Computed values

tetragonal InSn (P4/mmm, No. 123) by SCAN => mean atomic volume 27.0 A^3/atom
tetragonal InAl2P3 (I-4m2, No. 119), (001) biaxial strain, ε∥ = +2%, ε⊥ = 0 by HSE06 hybrid DFT => computed min. direct gap 2.547 eV